First-principles data

CoNi3P2 (Ibam, #72) / r2SCAN / bare intraband plasma frequency ħω_p: 3.78 eV / minimum principal-axis bare plasma energy ħω_p,min: 2.65 eV / lowest plasmon frequency: 20.10 eV / solar absorptance α_s (opaque): 45 % / visible light transmittance of a 10 nm film: 27 % / energy width ΔE of the hyperbolic window: 0.00 eV
ZrPtCu4 (F-43m, #216) / r2SCAN / bare intraband plasma frequency ħω_p: 2.84 eV / lowest plasmon frequency: 14.17 eV / solar absorptance α_s (opaque): 43 % / visible light transmittance of a 10 nm film: 16 % / mean imaginary dielectric constant ε₂ due to interband transitions at wavelengths of 800 to 2500 nm: 43
Ca3Ni2Zn4 (C2/m) / r2SCAN / bare intraband plasma frequency ħω_p: 4.15 eV / minimum principal-axis bare plasma energy ħω_p,min: 3.78 eV / lowest plasmon frequency: 11.61 eV / negative of the ratio of the real to the imaginary part of the permittivity at 633 nm: 0.64 / solar absorptance α_s (opaque): 33 % / visible light transmittance of a 10 nm film: 33 %
Ca2Zn3Al (Cm) / r2SCAN / bare intraband plasma frequency ħω_p: 4.20 eV / minimum principal-axis bare plasma energy ħω_p,min: 3.24 eV / lowest plasmon frequency: 12.22 eV / negative of the ratio of the real to the imaginary part of the permittivity at 633 nm: 0.46 / solar absorptance α_s (opaque): 34 % / visible light transmittance of a 10 nm film: 24 %